Calculated properties

crystal; symmetry; method; BSE binding energy of the lowest singlet exciton [eV]; energy of the first bright exciton relative to the lowest singlet exciton [meV]; exciton singlet–triplet splitting [meV]
C3SeCl; Pma2; the Bethe-Salpeter equation (on r2SCAN's bands); 0.562; 0.000; 619.3